r²SCAN gives monoclinic In3GaP3Bi (Cm) an atomic volume of 27 Å³ per atom.
r²SCAN gives rhombohedral Mo2ZrN3 (R32) an atomic volume of 11 Å³ per atom.